Formula	Symmetry	Case	Theory	Remark	Result
zinc-blende gallium arsenide	No. 216	Ga–vacancy complex (Ga_{As}–Va_{As}), in its lowest form at each charge	HSE06	a charge isn't stable at this strain	(0/-1) charge transition level above the VBM at +1.5% hydrostatic volume change 0.523 eV; (0/-1) transition level above the valence band maximum under +2% biaxial (001) in-plane strain, for the lowest-energy orientation 0.337 eV
wurtzite aluminum nitride	-	Zr–N complex (Zr_{Al}–N_{i}), in its lowest form at each charge	HSE06	not checked against measurements	(+1/0) charge transition level above the VBM at +1.5% hydrostatic volume change 1.879 eV; Fermi level above E_V at which the stable charge state changes between +1 and 0, with +2% biaxial strain in the (001) plane 1.619 eV; CTL (+1/0) from the valence band edge at -1% strain, [100] uniaxial loading, most favourable orientation 1.978 eV; CTL (+1/0) from the valence band edge at +1% strain, [100] uniaxial loading, most favourable orientation 1.848 eV
rhombohedral perovskite lanthanum aluminate	-	Zn dopant on an Al site, in its lowest form at each charge	HSE06	rough, as the host's stress is far from linear; the supercell may bias an open shell's anisotropy; not checked against measurements	(+1/0) charge transition level above the VBM at +1.5% hydrostatic volume change 0.350 eV; CTL (+1/0) from the valence band edge at -1% strain, [100] uniaxial loading, most favourable orientation 0.311 eV; CTL (+1/0) from the valence band edge at +1% strain, [100] uniaxial loading, most favourable orientation 0.353 eV
wurtzite gallium nitride	-	Ca–F complex (Ca_{Ga}–F_{N}), in its lowest form at each charge	HSE06	a charge isn't stable at this strain; not checked against measurements	(+1/-1) charge transition level above the VBM at +1.5% hydrostatic volume change 3.124 eV